Simulation summary

With r2SCAN, we obtain for CaIn2SiO6 (Cc) (under an applied pressure of 4 GPa) a volume of 12.6 Å³ per atom.
With PET-MAD-S 1.6 (machine-learned potential), we obtain for FrCs3H4O4 (Cm) a volume of 18.9 Å³ per atom.
Calculations on C4H12Si (Pnma) with rVV10 yield a volume of 9.0 Å³ per atom.
With PBEsol, we obtain for TaV2Si6 (C222) (-1.5% biaxial strain in the (001) plane) a volume of 12.8 Å³ per atom.
With r2SCAN+D3(BJ), we obtain for TaMo3S8 (Imm2) a volume of 18.2 Å³ per atom.
Calculations on Ga2AlP3 (C222) with PBEsol yield a volume of 20.2 Å³ per atom.
With rev-vdW-DF2, we obtain for carbon ditelluride (P42/mnm) a volume of 35.0 Å³ per atom.
With r2SCAN, we obtain for Ta3Nb4Co6 (R-3m) (-1.5% biaxial strain in the (0001) plane) a volume of 13.8 Å³ per atom.
Calculations on Ta5C4N (R-3m) with HSE06 yield a volume of 10.9 Å³ per atom.
With PBEsol, we obtain for Mg2SnS2Te (P3m1) a volume of 22.1 Å³ per atom.
With PET-OMat-S (machine-learned potential), we obtain for FeTi2Si2 (P4/mbm) (+0.5% biaxial strain in the (100) plane) a volume of 14.0 Å³ per atom.
With r2SCAN, we obtain for ordered Zr0.5Hf0.5Ga2 (P6/mmm) a volume of 17.4 Å³ per atom.